DFT results

HSE06-D3(BJ)//r²SCAN+rVV10 predicts that the reaction O-H* + SiPh(OMe)3 → O-SiPh(OMe)2* + MeOH (SiPh(OMe)3 = trimethoxy(phenyl)silane) on amorphous SiO2 surface bearing 4.1 OH groups per nm² (simulation cell cross-section 1.45 nm²) (remark: r2SCAN+rVV10 missed its lab check on barriers; one patch of a glass that a learned potential made; the slab has a lower form) has an activation barrier relative to the adsorbed state of 1.48 eV and a transition-state energy relative to the separated reactants of -0.14 eV.

rev-vdW-DF2//r²SCAN+rVV10 gives the reaction Si-H* + MoOF4 → Si-F* + MoHOF3 on Si(100)-(2×1):H with one H per dimer atom (simulation cell cross-section 1.18 nm²) (remark: r2SCAN+rVV10 missed its lab check on barriers; an electron probably moves on adsorption) an activation barrier relative to the adsorbed state of 0.81 eV.